(cyclopentadienyl)tris(dimethylamido)hafnium adsorbed on amorphous SiO$_{2}$ surface with an OH density of 4.1 nm⁻² (1.45 nm² supercell) was studied in r2SCAN+rVV10 (remark: one patch of a glass that a learned potential made; the slab has a lower form), where its nearest-neighbour distance from the molecule's N to surface H equals 1.60 angstrom, its maximum Hf-N bond elongation upon adsorption equals 5 % and its adsorbate net charge from Bader analysis equals 0.15 e.